Computed values

Formula	Space group	System	Theory	Remark	Result
amorphous oxide of In and Zn in the atomic ratio 2:1	-	O atom (bonded to 3 In and 1 Zn; 3.80 Å from the defect) at an O vacancy (charge 0; the missing O was bonded to 1 In and 3 Zn; nearest metals Zn at 1.9 Å, In at 2.2 Å, Zn at 2.3 Å, Zn at 2.3 Å and In at 3.3 Å)	LAK on r2SCAN geometries	such values missed their lab check; a learned potential made the glass; includes a lasting rearrangement of the glass	¹⁷O QCC (C_Q) -2.00 MHz
the aqueous cleavage of the Al-As bond of Al(OH)2(H2O)-AsH2 (a cluster model of AlAs) by H3PO4	-	3 further explicit waters, etchant at 1 mol/L, a path on which the metal first binds the new group	r2SCAN-D4/SMD//B3LYP-D4	this method missed its lab check; the change with temperature is unreliable; the metal has fewer neighbors than in many solids, so may react far more easily than its film; the metal may hold too few waters; ωB97M-V's barriers on metals are below measured ones	log₁₀(k$_{TST}$/s⁻¹) per bond (80 °C, [etchant] = 1 M) 6.9; log₁₀(k$_{TST}$/s⁻¹) per bond (160 °C, [etchant] = 1 M) 7.8
aqueous conversion of [Bi(C6H4O7)(H2O)3]⁻ (distorted pentagonal pyramidal, singlet, ligand bound by 1 alcohol O and 2 carboxyl O) to [Bi(C6H4O7)(H2O)4]⁻ (pentagonal bipyramidal, singlet, ligand bound by 1 alcohol O and 2 carboxyl O)	-	balanced by liquid water; ligand, in any protonation state: citrate	ωB97M-V/SMD//B3LYP-D4 with no outer waters	not checked against measurements	standard ΔG at 25 °C 10.0 kJ mol⁻¹
amorphous oxide of Ga and Zn in the atomic ratio 2:1	-	Zn atom (bonded to 4 O; 3.22 Å from the defect) at interstitial H (charge -1; as a hydroxyl; nearest metals Ga at 2.5 Å, Ga at 2.5 Å, Ga at 2.6 Å, Ga at 3.0 Å and Ga at 3.1 Å)	HSE06 on r2SCAN geometries	such values missed their lab check; a learned potential made the glass; metals trap two of the electrons; includes a lasting rearrangement of the glass	⁶⁷Zn C_Q -28.4 MHz
anatase TiO$_{2}$	-	nitrogen-on-oxygen substitution (NO), spin state with total moment 2 μB for defect charge +3 and 1 μB for defect charge +2, metastable form of the defect at charge +3	DD-r2SCAN	one charge is never the lowest (negative U)	ΔQ (+3/+2) 4.56 amu^½ Å; largest atomic displacement between the +3 and +2 charge states 0.73 Å
antipolar orthorhombic (Pbca) HfO2 with Al on 12.5% of the cation sites, Si on 6.25% of the cation sites and compensating vacancies on 3.12% of the O sites	-	stress-free, one quasi-random Hf26Al4Si2O62 cell	DFT-PBEsol	not checked against measurements	total energy relative to the ferroelectric orthorhombic phase (Pca21) -16.0 meV per formula unit
o-HfO$_{2}$	Pca2$_{1}$	oxygen vacancy complexed with a fluorine-on-oxygen substitution (VO–FO), charge 0, spin 1/2, on the O site with 3 Hf at a mean 2.10 Å and the O site with 4 Hf at a mean 2.18 Å, about C1 symmetry, nucleus: Hf with 5 O at 2.05 to 2.33 Å and 1 F at 2.33 Å, with the most spin	DFT-HSE06	hardly checked against measurements for such a metal; the electron may be partly the host's own; the orbital term is left out, and may be large; the isotropic part lacks core polarization	¹⁷⁷Hf A-tensor eigenvalue of smallest magnitude 1.29 MHz; intermediate-magnitude principal value of the ¹⁷⁷Hf hyperfine tensor -7.39 MHz; hafnium-177 hyperfine interaction tensor eigenvalue farthest from zero -17.3 MHz
Si-Si bond cleavage in SiF$_{3}$-SiH$_{2}$PH$_{2}$ by OH⁻ in aqueous solution (P-doped Si cluster model)	-	3 additional explicit waters, etchant concentration 1 mol/L, associative mechanism, alternative to the lowest-energy path located	ωB97M-V/SMD//B3LYP-D4	this method missed its lab check; rough, as a constrained structure stands in for a saddle	Gibbs free energy barrier at 25 °C (largest rise from the reactants or any preceding minimum) 68.5 kJ mol⁻¹
bilayer of GaSe-type Ga2SSe (S-Ga-Ga-Se from the bottom) on HfS2 in AbC CaaC stacking	-	atomic planes listed from the bottom, A/B/C for anions, layers strained to share one in-plane unit cell	HSE06-D3(BJ) on r2SCAN+rVV10 geometries	not checked against measurements; sensitive to the layer spacing, which this method didn't relax	energy relative to AbC AbbA stacking 105.81 meV per unit cell
α-cristobalite SiO$_{2}$(101) surface with 4.9 single silanol groups/nm²	-	reaction O-ZrI3* + H2O → O-ZrI2(OH)* + HI (co-reactant's ligand exchange; following O-H* + ZrI4 → O-ZrI3* + HI; the grafted Zr is bonded to one O and one OH of the surface), cell area 1.63 nm²	r2SCAN+rVV10	this method missed its lab check on barriers	E(TS) − E(adsorbed reactants) 1.11 eV; ΔE‡ relative to separated reactants 0.04 eV; E(TS) − E(adsorbed products) 0.40 eV; effective activation barrier E$_{eff}$ (maximum height of any state above any preceding state, desorption included) 1.20 eV
Re atom dissolved interstitially in amorphous ZrB$_{2}$	-	largest-void insertion with ionic relaxation, mean of the per-site values	DFT-r2SCAN	this method missed its lab check; a learned potential made the glass; single hops understate the barrier to diffusion	migration barrier of the lowest-energy single hop, relative to its starting site 3.02 eV; saddle-point solution energy of the lowest-barrier hop vs. bulk Re 3.04 eV
bare bixbyite In2O3(111)	-	Cl atom (bonded to 2 In of the surface) of reacted SiCl4 (split into Cl3Si (on O) and Cl (on In)), coverage 0.56 per nm²	PBEsol ΔSCF on r2SCAN+rVV10 geometries	not checked against measurements; other products may be lower	Cl 2p3/2 core-level shift (CLS) from the line of Cl bound to Si in gas-phase SiCl$_{4}$ -3.31 eV
HfZrO$_{4}$ (hafnium zirconium oxide)	Pc	titanium-on-hafnium substitution complexed with a strontium-on-hafnium substitution (TiHf–SrHf), polar orthorhombic phase, Hf and Zr in alternate (001) planes, charge -1, spin 1/2, about C1 symmetry, nucleus: Zr with 7 O at 2.02 to 2.30 Å, 3.97 Å from the atom with the most spin	DFT-HSE06	this charge is never the stable one	atomic f spin population ρ$_{f}$ (PAW sphere) 0.001 electrons
amorphous Al$_{2}$O$_{3}$ with 7.2 OH groups/nm²	-	C atom (bonded to 3 H and N; one of 4 alike) of intact adsorbed Mo(NtBu)2(NMe2)2, adsorption density 0.45 nm⁻²	r2SCAN ΔSCF on r2SCAN+rVV10 geometries	not checked against measurements; one small patch, and a learned potential made the glass; the surface is metastable, as it has a lower form; at best metastable, as a reacted form is lower; a bond of the surface opens	ΔBE(C 1s) relative to C bonded to 3 H and N in vapor-phase Mo(NtBu)2(NMe2)2 -0.09 eV; initial-state part of the C 1s shift (relative to C bonded to 3 H and N in gaseous Mo(NtBu)2(NMe2)2) 0.71 eV; final-state (screening) part of the C 1s shift (relative to C bonded to 3 H and N in gaseous Mo(NtBu)2(NMe2)2) -0.80 eV
zinc blende SiGe	F$\bar{4}$3m	interstitial oxygen atom complexed with a germanium vacancy ($\mathrm{O_{i}}$–$\mathrm{V_{Ge}}$), an ordered alloy, charge 0, C2v symmetry, local vibrational mode: the highest of 5, an asymmetric Si-O-Si stretch	RPBE at r2SCAN's lattice	-	harmonic mode frequency ω (64-site supercell, Brillouin zone sampled at one point) 790 cm-1
gaseous RuHCl5	-	-	ωB97X-D3(BJ)	spin-contaminated; a species has a lower, rearranged form	net dipole moment 0.42 D